Relaxed structures from a DFT study of a free-standing (101) film of 8 cation layers cut from polar orthorhombic (Pca21) Hf0.5Zr0.5O2; polar axis c, Hf and Zr in alternate planes, at +1.5% biaxial strain, with 1 × (OH⁻ added on the positive face and H⁺ added on the negative face) per 38 Å² cell

They can include metastable forms, forms that only their symmetry keeps from distorting, and reference structures, such as a clean host or a free molecule. Many lattices were held, and may come from another functional. Learned potentials proposed many of the starting structures, and made any amorphous part.

A film (2 H, 8 Hf, 33 O and 8 Zr atoms), relaxed in r2SCAN+rVV10:
51
Lattice="5.1142 0 0 0 7.4138 0 0 0 29.8" pbc="T T F"
H 0.443 1.129 6.985
O 0.609 0.405 7.588
O 4.64 3.133 9.128
O 2.486 5.791 9.28
Hf 1.368 0.148 9.352
O 2.156 2.154 9.371
Zr 1.129 4.11 9.63
O 0.085 5.99 9.822
Zr 3.725 2.241 10.692
O 0.281 1.027 10.94
O 2.738 0.207 11.062
Hf 3.667 5.757 11.052
O 2.537 4 11.151
O 5.078 3.983 11.527
Zr 1.324 0.353 12.678
O 2.771 2.107 12.774
O 4.744 6.6 12.761
O 2.334 5.729 12.897
Hf 1.431 3.767 12.976
O 0.336 2.066 13.591
Zr 3.764 5.864 14.473
O 2.352 0.237 14.571
O 0.343 4.694 14.56
Hf 3.723 1.877 14.681
O 2.76 3.79 14.698
O 4.766 0.143 15.395
Zr 1.342 3.936 16.306
O 4.751 2.799 16.356
O 2.725 5.745 16.352
O 2.358 1.877 16.471
Hf 1.366 7.397 16.5
O 0.328 5.639 17.203
Zr 3.77 2.04 18.045
O 2.391 3.835 18.139
O 0.347 0.88 18.162
Hf 3.717 5.469 18.274
O 2.746 7.37 18.272
O 4.785 3.719 19.011
Zr 1.357 0.068 19.87
O 2.665 1.926 19.902
O 4.709 6.394 19.966
O 2.336 5.455 20.058
Hf 1.306 3.616 20.238
O 0.289 1.765 20.823
Zr 3.781 5.573 21.617
O 2.376 0.06 21.699
Hf 3.633 1.672 21.671
O 0.306 4.532 21.731
O 2.9 3.53 21.931
O 4.582 7.323 22.73
H 0.433 7.327 22.815

A film (2 H, 8 Hf, 33 O and 8 Zr atoms), relaxed in r2SCAN+rVV10:
51
Lattice="5.1142 0 0 0 7.4138 0 0 0 29.9" pbc="T T F"
H 0.296 0.884 6.986
O 0.581 0.392 7.75
O 2.653 5.875 9.233
O 2.321 2.209 9.355
Zr 1.405 4.176 9.426
Hf 1.478 0.212 9.472
O 4.687 3.523 9.481
O 0.34 6.029 10.151
Zr 3.772 2.33 10.915
O 0.365 1.197 10.999
O 2.812 0.237 11.138
O 2.313 4.063 11.166
Hf 3.752 5.729 11.164
O 4.717 4.061 12.052
Zr 1.358 0.374 12.763
O 2.751 2.159 12.837
O 4.735 6.716 12.858
O 2.345 5.757 12.957
Hf 1.351 3.826 13.082
O 0.356 2.066 13.717
Zr 3.765 5.878 14.548
O 2.36 0.258 14.642
O 0.38 4.783 14.708
Hf 3.729 1.902 14.775
O 2.745 3.805 14.781
O 4.757 0.162 15.516
O 4.757 2.829 16.439
Zr 1.365 3.953 16.417
O 2.755 5.762 16.436
O 2.371 1.889 16.563
Hf 1.372 7.41 16.591
O 0.37 5.665 17.336
Zr 3.791 2.05 18.136
O 2.422 3.85 18.234
O 0.374 0.904 18.256
Hf 3.742 5.488 18.369
O 2.769 7.384 18.364
O 4.813 3.729 19.101
Zr 1.383 0.08 19.964
O 2.692 1.94 19.994
O 4.731 6.414 20.066
O 2.363 5.467 20.153
Hf 1.331 3.628 20.331
O 0.317 1.779 20.92
Zr 3.805 5.586 21.715
O 2.401 0.072 21.792
Hf 3.659 1.684 21.765
O 0.332 4.547 21.823
O 2.927 3.542 22.026
O 4.604 7.336 22.829
H 0.456 7.34 22.914
